Ga2Se3TeTl2 (P3m1); PET-OMAD-S+D3(BJ) (machine-learned potential) (remark: without LO-TO splitting); maximum zone-center phonon frequency (no LO-TO splitting): 253 cm-1